HSE06 predicts that B-site Re substitutional in a freestanding hexagonal BN sheet (remark: such sites, shapes and spins missed their lab check) has a distance from Re to the nearest N atom, charge state q = -1 of 1.94 Å and a Bader charge of the Re atom in charge state -1 of 0.86 e.
r2SCAN gives Re on Si's site in β-Si3N4 (P63/m) a shortest Re–N separation, defect charge +2 of 1.85 Å, a magnitude of the Re displacement from its lattice site for defect charge +2 of 0.14 Å, a shortest Re–N separation, defect charge +1 of 1.87 Å, a magnitude of the Re displacement from its lattice site for defect charge +1 of 0.23 Å, a shortest Re–N separation, defect charge 0 of 1.91 Å and a magnitude of the Re displacement from its lattice site for defect charge 0 of 0.34 Å.